Crystal & Symmetry & Functional & ECS flatness & Wulff-averaged surface energy [J m-2] \\
\hline
CdAlAsSe & R3m & r2SCAN+rVV10 & 1 & 0.682 \\
CdInSbTe & R3m & r2SCAN+rVV10 & 1 & 0.465 \\